DFT results

Within DFT (r2SCAN), SrPtGeO6 in P-31c is found to have an energy above hull of 89 meV/atom, a cohesive energy of 4.68 eV/atom, a density of 6.15 g/cm³ and a formation energy with spin-orbit coupling of -1.537 eV/atom.